Relaxed structures from a DFT study of a free-standing (100) film of 7 cation layers cut from antipolar orthorhombic (Pbca) Hf0.5Zr0.5O2; indexed on a 10.0 × 5.2 × 5.1 Å cell, Hf and Zr in alternate planes, bare

They can include metastable forms, forms that only their symmetry keeps from distorting, and reference structures, such as a clean host or a free molecule. Many lattices were held, and may come from another functional. Learned potentials proposed many of the starting structures, and made any amorphous part.

A film (7 Hf, 28 O and 7 Zr atoms), relaxed in r2SCAN+rVV10:
42
Lattice="5.0634 0 0 0 5.2385 0 0 0 31.2" pbc="T T F"
O 0.377 1.554 7.022
O 2.738 4.165 7.272
Zr 4.234 0.25 7.929
Hf 1.557 2.812 8.151
O 2.955 1.494 8.806
O 0.041 3.95 9.052
O 0.334 1.282 9.572
O 2.425 3.76 9.936
Zr 3.948 2.471 10.522
Hf 1.194 5.07 10.852
O 2.525 1.279 11.609
O 4.829 3.941 11.824
O 5.015 1.37 11.993
O 2.211 4.123 12.511
Zr 3.71 0.15 13.204
Hf 1.225 2.456 13.204
O 3.001 1.918 14.116
O 0.507 0.669 14.231
O 0.45 3.315 14.844
O 3.065 4.574 15.017
Zr 3.687 2.773 15.899
Hf 1.162 5.033 15.905
O 4.937 1.224 16.847
O 2.381 1.334 16.825
O 2.408 3.814 17.306
O 4.961 3.941 17.268
Zr 3.65 0.15 18.214
Hf 1.115 2.387 18.224
O 4.278 1.957 19.147
O 1.741 0.622 19.167
O 1.754 3.255 19.976
O 4.311 4.56 19.976
Zr 3.669 2.815 20.916
Hf 1.13 4.977 20.929
O 2.371 1.257 21.756
O 4.914 1.288 21.755
O 4.976 3.791 22.361
O 2.427 4.002 22.365
Hf 1.217 2.265 23.137
Zr 3.742 0.327 23.234
O 0.346 0.811 24.178
O 2.867 1.819 24.169

A film (7 Hf, 28 O and 7 Zr atoms), relaxed in r2SCAN+rVV10:
42
Lattice="5.0634 0 0 0 5.2385 0 0 0 31.2" pbc="T T F"
O 0.06 1.958 7
O 2.577 4.408 7.219
Zr 3.87 0.673 7.876
Hf 1.294 3.168 8.126
O 0.003 4.599 8.785
O 2.422 1.615 8.986
O 4.954 1.856 9.556
O 2.23 4.051 9.903
Hf 0.972 0.36 10.478
Zr 3.554 2.784 10.802
O 4.868 4.29 11.524
O 2.486 1.112 11.708
O 4.987 1.598 12.058
O 2.594 3.657 12.513
Zr 3.846 5.227 13.168
Hf 1.397 2.22 13.319
O 0.664 0.374 14.149
O 3.129 1.627 14.253
O 0.574 3.094 14.913
O 3.175 4.341 15.003
Zr 3.805 2.587 15.946
Hf 1.301 4.834 15.917
O 0.006 1.022 16.843
O 2.508 1.133 16.876
O 2.523 3.63 17.327
O 0.027 3.755 17.307
Zr 3.778 5.193 18.237
Hf 1.237 2.187 18.251
O 1.861 0.426 19.202
O 4.402 1.76 19.162
O 1.877 3.058 19.998
O 4.429 4.363 20.006
Zr 3.789 2.619 20.941
Hf 1.25 4.78 20.955
O 2.49 1.059 21.783
O 5.033 1.091 21.778
O 0.031 3.591 22.388
O 2.546 3.802 22.388
Hf 1.336 2.067 23.163
Zr 3.86 0.128 23.259
O 0.464 0.611 24.2
O 2.985 1.62 24.196

A film (7 Hf, 28 O and 7 Zr atoms), relaxed in r2SCAN+rVV10:
42
Lattice="5.0634 0 0 0 5.2385 0 0 0 31.2" pbc="T T F"
O 2.637 0.654 6.997
O 0.132 3.373 7.199
Hf 1.422 1.918 7.921
Zr 3.924 4.657 8.061
O 2.6 3.271 8.769
O 5.034 0.972 8.986
O 2.455 0.8 9.572
O 4.861 3.79 9.876
Zr 3.556 2.299 10.494
Hf 1.064 5.096 10.803
O 2.356 3.59 11.539
O 0 1.484 11.711
O 2.456 1.013 12.078
O 0.083 4.173 12.468
Hf 1.313 2.598 13.153
Zr 3.937 0.327 13.317
O 3.175 2.291 14.106
O 0.591 0.995 14.268
O 0.647 3.531 14.955
O 3.099 4.808 14.961
Zr 3.824 2.984 15.898
Hf 1.268 0.004 15.952
O 2.509 1.564 16.84
O 5.049 1.454 16.875
O 2.53 4.065 17.302
O 0.004 4.191 17.32
Hf 1.237 2.631 18.232
Zr 3.763 0.395 18.253
O 1.854 0.868 19.189
O 4.402 2.2 19.174
O 1.877 3.502 19.983
O 4.424 4.805 20.014
Zr 3.786 3.054 20.94
Hf 1.247 5.216 20.952
O 2.486 1.497 21.779
O 5.031 1.527 21.781
O 0.029 4.028 22.388
O 2.541 4.239 22.386
Hf 1.332 2.502 23.164
Zr 3.858 0.564 23.257
O 0.46 1.048 24.203
O 2.983 2.056 24.193
